Q: What does r2SCAN shifted to the HSE06 gap give for Ba3Ca2P3O12F [P63/m, hexagonal]?
A: The long-wavelength refractive index is 1.67, the ε_inf is 2.78, the real part of the complex refractive index at 589 nm is 1.68, the long-wavelength Δn is 0.009, the Δn(589 nm) is 0.009 and the Abbe coefficient is 69.

Task: estimate the r2SCAN shifted to the HSE06 gap result for Fe3Sr2O3S2 [Pbam, orthorhombic].
Answer: long-wavelength refractive index 2.30, ε_inf 5.28, real part of the complex refractive index at 589 nm 2.41, long-wavelength Δn 0.026, Δn(589 nm) 0.058 and Abbe coefficient 13

Task: estimate the r2SCAN shifted to the HSE06 gap result for Ta2SrO6 [P-31m, trigonal].
Answer: long-wavelength refractive index 1.93, ε_inf 3.74, real part of the complex refractive index at 589 nm 1.97, long-wavelength Δn 0.102, Δn(589 nm) 0.110 and Abbe coefficient 38

Q: What does r2SCAN+rVV10 shifted to the HSE06 gap give for ZrCaRb2Se4 [P2/m, monoclinic]?
A: The long-wavelength refractive index is 2.42, the ε_inf is 5.85, the real part of the complex refractive index at 589 nm is 2.69, the long-wavelength Δn is 0.202, the Δn(589 nm) is 0.328 and the optical absorption edge at 1 μm⁻¹ (direct transitions only) is 1.77 eV.

Q: What does r2SCAN shifted to the HSE06 gap give for Np3Tl2LiO12 [R-3m, rhombohedral]?
A: The long-wavelength refractive index is 2.18, the ε_inf is 4.75, the real part of the complex refractive index at 589 nm is 2.31, the long-wavelength Δn is 0.122, the Δn(589 nm) is 0.219 and the optical absorption edge at 1 μm⁻¹ (direct transitions only) is 3.12 eV.

Q: What does r2SCAN+rVV10 shifted to the HSE06 gap give for CdInPuBr6 [P-31c]?
A: The long-wavelength refractive index is 1.93, the ε_inf is 3.73, the real part of the complex refractive index at 589 nm is 1.99, the long-wavelength Δn is 0.020, the Δn(589 nm) is 0.021 and the optical absorption edge at 1 μm⁻¹ (direct transitions only) is 2.77 eV.

Q: What does r2SCAN+rVV10 shifted to the HSE06 gap give for H2Te2O3F4 [Fdd2]?
A: The long-wavelength refractive index is 1.75, the ε_inf is 3.06, the real part of the complex refractive index at 589 nm is 1.78, the long-wavelength Δn is 0.075, the Δn(589 nm) is 0.085 and the Abbe coefficient is 39.

Q: What does r2SCAN+U shifted to the HSE06 gap give for V3MnO9 [C2/c, monoclinic]?
A: The long-wavelength refractive index is 2.09, the ε_inf is 4.36, the real part of the complex refractive index at 589 nm is 2.20, the long-wavelength Δn is 0.049, the Δn(589 nm) is 0.040 and the optical absorption edge at 1 μm⁻¹ (direct transitions only) is 2.70 eV.

Q: What does r2SCAN+rVV10 shifted to the HSE06 gap give for LaAgKCl5 [C2/c, monoclinic]?
A: The long-wavelength refractive index is 1.72, the ε_inf is 2.95, the real part of the complex refractive index at 589 nm is 1.75, the long-wavelength Δn is 0.037, the Δn(589 nm) is 0.042 and the Abbe coefficient is 34.

Task: estimate the r2SCAN+U shifted to the HSE06 gap result for TiCr2La2BaO9 [Cmmm, orthorhombic].
Answer: long-wavelength refractive index 2.26, ε_inf 5.09, real part of the complex refractive index at 589 nm 2.33, long-wavelength Δn 0.031, Δn(589 nm) 0.043 and Abbe coefficient 22

Task: estimate the r2SCAN+rVV10 shifted to the HSE06 gap result for K2RbAs [Fm-3m, cubic].
Answer: long-wavelength refractive index 2.46, ε_inf 6.04, real part of the complex refractive index at 589 nm 2.88, optical absorption edge at 1 μm⁻¹ (direct transitions only) 1.51 eV, calculated energy difference ΔE (absorption onset minus band gap) 0.03 eV and optical absorption edge at 10 μm⁻¹ (direct transitions only) 2.51 eV

Q: What does r2SCAN shifted to the HSE06 gap + spin-orbit coupling give for PbMgAcI [R-3m, rhombohedral]?
A: The long-wavelength refractive index is 3.29, the ε_inf is 10.8, the real part of the complex refractive index at 589 nm is 4.41, the long-wavelength Δn is 0.178, the Δn(589 nm) is 0.527 and the optical absorption edge at 1 μm⁻¹ (direct transitions only) is 1.20 eV.

Task: estimate the r2SCAN shifted to the HSE06 gap result for double perovskite Ba2NaIO6.
Answer: long-wavelength refractive index 1.84, ε_inf 3.39, real part of the complex refractive index at 589 nm 1.87, Abbe coefficient 49, optical absorption edge at 1 μm⁻¹ (direct transitions only) 5.22 eV and calculated energy difference ΔE (absorption onset minus band gap) 0.83 eV

Task: estimate the r2SCAN shifted to the HSE06 gap result for RhZrLiGe [F-43m, cubic].
Answer: long-wavelength refractive index 3.91, ε_inf 15.3, real part of the complex refractive index at 589 nm 4.70, optical absorption edge at 1 μm⁻¹ (direct transitions only) 2.58 eV, calculated energy difference ΔE (absorption onset minus band gap) 0.50 eV and optical absorption edge at 10 μm⁻¹ (direct transitions only) 2.65 eV

Task: estimate the r2SCAN+U+rVV10 shifted to the HSE06 gap result for MnNa2RbBr6 [P1, triclinic].
Answer: long-wavelength refractive index 2.02, ε_inf 4.09, real part of the complex refractive index at 589 nm 1.25, long-wavelength Δn 0.348, Δn(589 nm) 0.528 and optical absorption edge at 1 μm⁻¹ (direct transitions only) 1.16 eV

In the lab, Na5P3O10·6H2O (P-1) shows a refractive index of 1.449 (at 589 nm, least principal value).
Q: What does r2SCAN+rVV10 shifted to the HSE06 gap give for Na5P3O10·6H2O [P-1, triclinic]?
A: The long-wavelength refractive index is 1.48, the ε_inf is 2.18, the real part of the complex refractive index at 589 nm is 1.49, the long-wavelength Δn is 0.014, the Δn(589 nm) is 0.014 and the Abbe coefficient is 82.

Q: What does r2SCAN+rVV10 shifted to the HSE06 gap give for ZnTbRbTe3 [Cmcm, orthorhombic]?
A: The long-wavelength refractive index is 2.56, the ε_inf is 6.55, the real part of the complex refractive index at 589 nm is 2.86, the long-wavelength Δn is 0.168, the Δn(589 nm) is 0.344 and the optical absorption edge at 1 μm⁻¹ (direct transitions only) is 2.25 eV.

Task: estimate the r2SCAN+U shifted to the HSE06 gap result for W3MnLi4O12 [P2, monoclinic].
Answer: long-wavelength refractive index 2.09, ε_inf 4.36, real part of the complex refractive index at 589 nm 2.16, long-wavelength Δn 0.107, Δn(589 nm) 0.104 and Abbe coefficient 18

Q: What does r2SCAN shifted to the HSE06 gap give for wurtzite-stannite MnCu2GeS4?
A: The long-wavelength refractive index is 2.65, the ε_inf is 7.01, the real part of the complex refractive index at 589 nm is 3.02, the long-wavelength Δn is 0.102, the Δn(589 nm) is 0.128 and the optical absorption edge at 1 μm⁻¹ (direct transitions only) is 2.13 eV.

Task: estimate the r2SCAN+U shifted to the HSE06 gap result for NbCrCa2O6 [P21/c, monoclinic].
Answer: long-wavelength refractive index 2.15, ε_inf 4.61, real part of the complex refractive index at 589 nm 2.21, long-wavelength Δn 0.010, Δn(589 nm) 0.011 and Abbe coefficient 25

Q: What does r2SCAN+rVV10 shifted to the HSE06 gap give for InBeNaCl4 [P21/m, monoclinic]?
A: The long-wavelength refractive index is 1.85, the ε_inf is 3.41, the real part of the complex refractive index at 589 nm is 1.90, the long-wavelength Δn is 0.047, the Δn(589 nm) is 0.051 and the Abbe coefficient is 25.

Task: estimate the r2SCAN shifted to the HSE06 gap result for Ta2Li8O9 [P-1, triclinic].
Answer: long-wavelength refractive index 1.86, ε_inf 3.45, real part of the complex refractive index at 589 nm 1.89, long-wavelength Δn 0.022, Δn(589 nm) 0.025 and Abbe coefficient 40

Q: What does r2SCAN+rVV10 shifted to the HSE06 gap give for Pd3Cs2Te4 [Fmmm, orthorhombic]?
A: The long-wavelength refractive index is 3.00, the ε_inf is 9.01, the real part of the complex refractive index at 589 nm is 4.27, the long-wavelength Δn is 0.183, the Δn(589 nm) is 0.754 and the optical absorption edge at 1 μm⁻¹ (direct transitions only) is 1.47 eV.

Q: What does r2SCAN shifted to the HSE06 gap give for Ti3O3N2 [Cm, monoclinic]?
A: The long-wavelength refractive index is 2.64, the ε_inf is 6.98, the real part of the complex refractive index at 589 nm is 2.84, the long-wavelength Δn is 0.307, the Δn(589 nm) is 0.442 and the Abbe coefficient is 9.5.

Q: What does r2SCAN+rVV10 shifted to the HSE06 gap give for Sn2Na2RbCl7 [Imm2, orthorhombic]?
A: The long-wavelength refractive index is 2.01, the ε_inf is 4.03, the real part of the complex refractive index at 589 nm is 2.18, the long-wavelength Δn is 0.100, the Δn(589 nm) is 0.210 and the optical absorption edge at 1 μm⁻¹ (direct transitions only) is 2.57 eV.

Task: estimate the r2SCAN shifted to the HSE06 gap result for Li2ErYSe4 [P2/m].
Answer: long-wavelength refractive index 2.46, ε_inf 6.04, real part of the complex refractive index at 589 nm 2.62, long-wavelength Δn 0.103, Δn(589 nm) 0.142 and optical absorption edge at 1 μm⁻¹ (direct transitions only) 3.55 eV

Task: estimate the r2SCAN+U shifted to the HSE06 gap result for Co2CuLi2O6 [C2/m, monoclinic].
Answer: long-wavelength refractive index 2.87, ε_inf 8.25, real part of the complex refractive index at 589 nm 3.20, long-wavelength Δn 0.736, Δn(589 nm) 2.078 and optical absorption edge at 1 μm⁻¹ (direct transitions only) 1.51 eV

Task: estimate the r2SCAN+rVV10 shifted to the HSE06 gap result for CH8N3O3P [P21].
Answer: long-wavelength refractive index 1.57, ε_inf 2.47, real part of the complex refractive index at 589 nm 1.59, long-wavelength Δn 0.102, Δn(589 nm) 0.107 and Abbe coefficient 58

Q: What does r2SCAN shifted to the HSE06 gap give for SrSnF6 [R-3m]?
A: The long-wavelength refractive index is 1.48, the ε_inf is 2.20, the real part of the complex refractive index at 589 nm is 1.49, the long-wavelength Δn is 0.027, the Δn(589 nm) is 0.028 and the Abbe coefficient is 92.

Task: estimate the r2SCAN+rVV10 shifted to the HSE06 gap result for NdCsS2 [P63/mmc, hexagonal].
Answer: long-wavelength refractive index 2.18, ε_inf 4.75, real part of the complex refractive index at 589 nm 2.29, long-wavelength Δn 0.071, Δn(589 nm) 0.089 and Abbe coefficient 14

Q: What does r2SCAN shifted to the HSE06 gap give for AlBeLa3S7 [P63, hexagonal]?
A: The long-wavelength refractive index is 2.47, the ε_inf is 6.12, the real part of the complex refractive index at 589 nm is 2.61, the long-wavelength Δn is 0.041, the Δn(589 nm) is 0.050 and the Abbe coefficient is 14.

Task: estimate the r2SCAN+rVV10 shifted to the HSE06 gap result for Sn6TiF16 [C2/c, monoclinic].
Answer: long-wavelength refractive index 1.80, ε_inf 3.25, real part of the complex refractive index at 589 nm 1.85, long-wavelength Δn 0.040, Δn(589 nm) 0.049 and Abbe coefficient 23